formula  space group  functional  result
CoSc2TiO6  R3  r2SCAN+U  linear pressure coefficient of E<sub>g</sub> -12.9 meV/GPa; calculated V(dE_g/dV) 2.30 eV; calculated dE_g^dir/d ln V 2.16 eV; volume scaling exponent of the magnetic moment 0.03; B 178 GPa
KLiCeS<sub>3</sub>  P2<sub>1</sub>/m, monoclinic  r2SCAN+rVV10  elastic stiffness constant C<sub>44</sub> 21.1 GPa; elastic stiffness constant C<sub>55</sub> 16.5 GPa; elastic stiffness constant C<sub>66</sub> 20.5 GPa; elastic stiffness constant C<sub>15</sub> 4.2 GPa; elastic stiffness constant C<sub>25</sub> 3.0 GPa; elastic stiffness constant C<sub>35</sub> 9.3 GPa